Simulation summary

Compound	Symmetry	Theory	Remark	Highest zone-center phonon frequency [cm⁻¹]
MgN4SiY2	I-42m, no. 121	r2SCAN	without LO-TO splitting	748